First-principles data

PBEsol predicts that monoclinic Bi4 Eu1 Mg4 Yb1 (C2/m) has an avg. NN distance at the Eu site (6 neighbors) of 3.292 Å.